Within HSE, Co migration by the interstitial mechanism in CaF2 [Fm-3m] (path: the lowest for long-range travel, charge +1) (remark: the supercell may bias an open shell's anisotropy; not checked against measurements) is found to have a lowest slope of migration energy vs. tensile biaxial strain in the (001) plane among hop orientations of -129 meV/%, a strain derivative of the migration barrier for biaxial strain in the (001) plane (tensile positive), maximum over orientations of -95 meV/%, a lower limit over orientations of the slope of hopping barrier versus tensile strain, uniaxial loading along [110] of -117 meV/% and a max. dE_m/dε over orientations (uniaxial stress ∥ [110], tensile ε > 0) of 68 meV/%.

Within PBE0-D3(BJ) on r2SCAN+rVV10 geometries, the reaction Hf-O + NH3 → Hf-NH2 + H-O of one molecule with one Hf-O bond in amorphous phase of HfAl$_{2}$O$_{5}$ (for one 1.96 Å Hf–O bond selected for low product energy, attacked Hf coordinated by 6 O, leaving O by 2 Hf, Hf–O–Hf angle 139°) (remark: barely checked against measurements; a learned potential made the glass; other bonds change too; probably about 0.2 eV too low, to judge by coupled cluster on molecules; the search is unsure in glasses with a metal; includes the molecule's move from another atom, where it may react more easily; leaves out any barrier to the bond's final parting) is found to have a ΔE‡ relative to the molecule's lowest minimum beside the bond of 1.07 eV.

The reaction Si2H6(g) → SiH3* + SiH3* (dissociative adsorption) at the two atoms of one dimer (bare As and bare As) on bare InAs(001)-β2(2×4) (outermost-layer dimer, 2.96 nm² slab cell) was studied in transition-state theory on HSE06-D3(BJ)//r2SCAN+rVV10 (remark: r2SCAN+rVV10 missed its lab check on barriers), where its log10 of the gas-surface reaction rate in s⁻¹ per free site at a reactant gas pressure of 1 Torr and 400 °C equals -7.1, its log10 of the gas-surface reaction rate in s⁻¹ per free site at a reactant gas pressure of 1 Torr and 550 °C equals -5.3, its log10 of the gas-surface reaction rate in s⁻¹ per free site at a reactant gas pressure of 1 Torr and 700 °C equals -4.0, its log10 of the rate constant in s⁻¹ from the adsorbed state at 400 °C equals -0.9, its log10 of the rate constant in s⁻¹ from the adsorbed state at 550 °C equals 1.5 and its log10 of the rate constant in s⁻¹ from the adsorbed state at 700 °C equals 3.1.

Interstitial Au in FeSi-type RuSi was studied in r²SCAN, where its distance between Au and its nearest neighbor Si in the +1 charge state equals 2.22 angstrom, its distance between Au and its nearest neighbor Si in the 0 charge state equals 2.22 angstrom and its distance between Au and its nearest neighbor Si in the -1 charge state equals 2.21 angstrom.

Within r2SCAN on r2SCAN+rVV10 geometries, a C atom (bonded to 3 H and Si, and to Al of the surface; one of 2 alike) of intact adsorbed SiMe3Cl on AlN(0001) surface with three F atoms per four surface Al atoms (1.00 nm⁻² coverage) (remark: the slab has an unscreened polarization field; at best metastable, as a reacted form is lower; a bond of the surface opens) is found to have a ground-state QTAIM charge of C of -1.09 e, a Bader atomic charge q(C) in the core-hole final state, hole charge counted of -1.58 e and a Bader electron gain ΔN of the adsorbate in response to core ionization (overestimates the transferred charge) of 0.16.

Within r²SCAN, a Zn atom (bonded to 4 O; to 5 O without the defect; 3.68 Å from the defect) at an O vacancy (charge +2; the missing O was bonded to 3 In and 1 Zn; nearest metals Zn at 2.1 Å, In at 2.4 Å, In at 2.5 Å, In at 3.0 Å and Zn at 3.7 Å) in amorphous In-Zn oxide (In:Zn = 2:1) (remark: not checked against measurements; a learned potential made the glass; includes a lasting rearrangement of the glass; without the cell's charged background, about 0.2 eV higher per unit of positive charge; with the core hole its sign may differ) is found to have an initial-state Zn 1s core-level binding energy shift relative to the Zn average in the defect-free film of -0.14 eV and a Zn 1s binding energy shift in the initial-state approximation, relative to the same atom without the defect of 0.04 eV.

Interstitial Sb in HfC [Fm-3m] was studied in r²SCAN (remark: not checked against measurements; it pushes an atom of C off its site), where its Sb defect formation energy (reference: elemental bulk Sb) equals 9.71 eV.

Within HSE, a substitutional Mg impurity at the Si site next to Si on the N site in beta-Si$_{3}$N$_{4}$ (charge -2, spin 1/2, on the N site with 3 Si at a mean 1.74 Å, about Cs symmetry, nucleus: Mg with 4 N at 1.89 to 2.29 Å and 1 Si at 2.46 Å, part of the defect, 2.46 Å from the atom with the most spin) is found to have a ²⁵Mg quadrupolar coupling constant C$_{Q}$ of 21.4 MHz, an asymmetry parameter η of 0.01, a spin density integrated over the atom's Voronoi cell of 0.108 electrons, a s-orbital spin population in the atom's PAW sphere of 0.004 electrons, an integrated p spin density inside the atomic PAW sphere of 0.013 electrons and a d-orbital spin population in the atom's PAW sphere of 0.009 electrons.